First-principles data

crystal, space group, method, E_form [eV per atom]
Ga2 Mg1 N4 Sn1, No. 121, LDA, -0.7
CdZrN2, R-3m, MACE-MPA-0 (machine-learned potential), -0.7
Ge1 Si1 Sn1 Sr2, No. 6, PET-MAD-S 1.6 (machine-learned potential), -0.6
Ca1 In1 La2 S1, No. 123, HSE06, -1.1